Formula, System, Method, Remark, Oxygen-17 isotropic hyperfine coupling (HFC) [MHz], Smallest-magnitude principal value of the ¹⁷O hyperfine tensor [MHz], ¹⁷O hyperfine tensor eigenvalue of second-largest magnitude [MHz], ¹⁷O hyperfine tensor eigenvalue of greatest magnitude [MHz]
amorphous InGaZnO4 with a low mass density of 5.53 g cm⁻³, "O atom (neighbours Ga at 1.84 Å (which has 4 O), Zn at 1.96 Å (4 O), In at 2.04 Å (4 O); 2.08 Å from the defect) at an O vacancy (charge +1; the missing O was bonded to 2 In and 1 Ga; nearest metals In at 2.0 Å, In at 2.2 Å, Ga at 2.8 Å, Zn at 3.8 Å and Zn at 4.0 Å)", DFT-r2SCAN, not checked against measurements; a learned potential made the glass; this form is never the stable one in HSE06, -44.6, -35.5, -35.6, -62.8
amorphous In-Ga-Zn oxide (In:Ga:Zn = 1:3:2), "O atom (neighbours Zn at 1.99 Å (which has 4 O), Ga at 2.06 Å (5 O), In at 2.22 Å (5 O), In at 2.39 Å (4 O); 3.49 Å from the defect) at an O vacancy holding one H (charge 0; as H on metal; the missing O was bonded to 1 In, 1 Ga and 1 Zn; nearest metals Zn at 1.9 Å, In at 2.2 Å, Ga at 2.9 Å, Zn at 3.3 Å and Zn at 3.7 Å)", HSE06 on r2SCAN geometries, not checked against measurements; a learned potential made the glass; this form is never the stable one in HSE06, -46.7, -35.6, -35.8, -68.7
amorphous Ga-Zn mixed oxide with a molar Ga-to-Zn ratio of 5:1, "O atom (neighbours Ga at 1.86 Å (which has 4 O), Ga at 1.90 Å (4 O), Ga at 2.08 Å (5 O); 1.71 Å from the defect) at an O vacancy (charge +1; the missing O was bonded to 2 Ga and 1 Zn; nearest metals Ga at 1.7 Å, Ga at 2.5 Å, Zn at 2.8 Å, Ga at 3.4 Å and Ga at 3.6 Å)", LAK on r2SCAN geometries, not checked against measurements; a learned potential made the glass; it may ionize in a larger cell; this form is never the stable one in HSE06, -134, -125, -126, -151
amorphous Ga-Zn mixed oxide with a molar Ga-to-Zn ratio of 1:1, "O atom (neighbours Ga at 1.90 Å (which has 3 O), Zn at 1.99 Å (4 O), Zn at 2.04 Å (4 O), Zn at 2.13 Å (4 O); 3.44 Å from the defect) at an O vacancy (charge +1; the missing O was bonded to 1 Ga and 3 Zn; nearest metals Ga at 1.9 Å, Zn at 2.5 Å, Zn at 2.6 Å, Zn at 2.7 Å and Ga at 3.6 Å)", DFT-r2SCAN, not checked against measurements; a learned potential made the glass; this form is never the stable one in HSE06, -77.0, -64.0, -64.0, -102
amorphous Ga2O3 (a-Ga2O3), "O atom (neighbours Ga at 1.83 Å (which has 4 O), Ga at 1.85 Å (4 O), Ga at 1.99 Å (4 O); 2.99 Å from the defect) at an O vacancy holding one H (charge 0; as H on metal; the missing O was bonded to 3 Ga; nearest metals Ga at 1.9 Å, Ga at 2.0 Å, Ga at 2.4 Å, Ga at 3.4 Å and Ga at 3.6 Å)", DFT-r2SCAN, not checked against measurements; a learned potential made the glass; it may ionize in a larger cell; this form is never the stable one in HSE06, -193, -188, -188, -204
amorphous Ga-Zn mixed oxide with a molar Ga-to-Zn ratio of 1:5, "O atom (neighbours Ga at 1.84 Å (which has 3 O), Zn at 1.95 Å (4 O), Zn at 1.96 Å (4 O); 2.88 Å from the defect) at an O vacancy (charge +1; the missing O was bonded to 1 Ga and 2 Zn; nearest metals Ga at 1.8 Å, Zn at 2.0 Å, Zn at 2.7 Å, Zn at 2.8 Å and Zn at 2.8 Å)", LAK on r2SCAN geometries, not checked against measurements; a learned potential made the glass; this form is never the stable one in HSE06, -43.6, -31.0, -31.1, -68.5
amorphous Ga-Zn mixed oxide with a molar Ga-to-Zn ratio of 1:2, "O atom (neighbours Ga at 1.79 Å (which has 3 O), Zn at 1.94 Å (4 O), Zn at 1.96 Å (4 O); 3.23 Å from the defect) at an O vacancy (charge +1; the missing O was bonded to 1 Ga and 2 Zn; nearest metals Zn at 1.7 Å, Ga at 1.9 Å, Zn at 2.5 Å, Zn at 3.4 Å and Zn at 3.4 Å)", DFT-r2SCAN, not checked against measurements; a learned potential made the glass; this form is never the stable one in HSE06, -21.1, -9.3, -9.4, -44.4
amorphous In-Ga-Zn-O (In:Ga:Zn = 1:2:1), "O atom (neighbours Zn at 1.97 Å (which has 4 O), Ga at 1.99 Å (3 O), In at 2.11 Å (6 O), In at 2.43 Å (6 O); 3.01 Å from the defect) at an O vacancy (charge +1; the missing O was bonded to 3 Ga; nearest metals Ga at 1.7 Å, Ga at 2.7 Å, Ga at 3.2 Å, Zn at 3.3 Å and Zn at 3.4 Å)", HSE06 on r2SCAN geometries, not checked against measurements; a learned potential made the glass; this form is never the stable one in HSE06, -95.0, -86.0, -86.0, -112